Task: estimate the r²SCAN ΔSCF result for a Ga atom (with a share of the trapped electrons; neighbours O at 1.88 and 1.99 Å; H at 1.58 Å; nearest metal Ga at 2.40 Å; 1.0 Å from the defect) at an O vacancy with one H 2.3 Å away (charge -1; as H on metal; the missing O was bonded to 3 Ga; the metals nearest to the vacant site are Ga at 1.0 Å, Ga at 1.7 Å, Ga at 3.0 Å, Ga at 3.5 Å and Ga at 3.6 Å) in amorphous Ga2O3 (remark: not checked against measurements; a learned potential made the glass; metals trap two of the electrons; includes a lasting rearrangement of the glass; without the cell's charged background, about 0.2 eV higher per unit of positive charge).
Answer: core-level Ga 2p binding-energy shift (relative to its element's mean in the defect-free film) -0.36 eV